| Crystal | Symmetry | Case | Method | Remark | Result |
|---|---|---|---|---|---|
| CaMg₂Bi₂ | P3̄m1, #164 | -1.5% uniaxial strain along [0001] | PET-MAD-S 1.6 (machine-learned potential) | - | strain-induced change in total energy 1.132 meV per atom; uniaxial stress (+ tensile, − compressive) -0.803 GPa |
| MgHgBi | F4̄3m, #216 | - | DFT (PBE) | doubtful | lowest zone-centre optic mode frequency (negative when imaginary) 73.54 1/cm |
| Sc2InAlN4 | R3m | R3m order with 30% unlike pairs | r2SCAN meta-GGA | - | orientationally averaged effective hole mass (harmonic average) 0.656 m0 |
| In₂NSb | P4̄m2, #115 | - | vdW-DF-cx | - | average electron speed at the Fermi level 5.069 10⁵ m/s |
| Sb₂AlFeO₆ | Pmm2, #25 | on the lattice of Sb2RuFeO6 | DFT (PBEsol) | - | average nearest-neighbor distance 1.928 Å; average distance from the Al site to its 5 nearest neighbors 1.890 Å |
| CaF2-type CoSi₂ | - | +3% biaxial strain in the (001) plane, other dimensions held | r2SCAN meta-GGA | - | density of states within about 0.2 eV of the Fermi energy 0.350 states/eV per atom; average electron speed at the Fermi level 7.451 10⁵ m/s |
| TiSnS4 | P-3m1 | +2.4% biaxial strain in the (0001) plane | TPSS | doubtful: the gap is so narrow that the bands may be inverted | orientationally averaged effective hole mass (harmonic average) 0.623 m0 |
| CuSn₃O₄ | P4mm, #99 | - | r2SCAN meta-GGA | - | computed band gap 0.0 eV |
| SnSi3Ge4 | Amm2 | +1.2% biaxial strain in the (010) plane | DFT (PBE) | - | strain-induced change in total energy 3.035 meV per atom; ⟨σ∥⟩ (tension positive) 1.705 GPa |
| SnSe₂ | - | two-dimensional (2D) nanosheet, +1.2% biaxial strain in its plane | DFT (PBEsol) | - | computed band gap 0.8 eV |
| NaAuO | Cmme, #67 | - | DFT (PBEsol) | - | G_Hill 6.58 GPa; E_Hill 18.86 GPa; Poisson's ratio (Voigt–Reuss–Hill average) 0.433; longitudinal sound velocity vl (polycrystalline) 2.810 km/s; aggregate shear-wave velocity VS 0.964 km/s |
| Pd₄GeSi₃ | Pm, #6 | +1% uniaxial strain along [100] | DFT (PBE) | - | volume per atom 15 A^3/atom |
| Zn₂SSe | Pmn2₁, #31 | +1.6% biaxial strain in the (010) plane | r2SCAN meta-GGA | - | strain-induced change in total energy 4.288 meV per atom; ⟨σ∥⟩ (tension positive) 2.005 GPa |
| YScInN₃ | Cmcm, #63 | - | DFT (PBE) | - | formation energy from the elements -1.1 eV atom⁻¹ |
| Ta2Ir3Pt3B2 | P4mm | on the lattice of Hf2Ir3Pt3B2 | r2SCAN meta-GGA | - | density of states within about 0.2 eV of the Fermi energy 0.347 states/eV per atom |
| TiAuCu2 | P4/mmm | - | DFT (PBE) | - | net magnetization 0.1 μ_B/atom |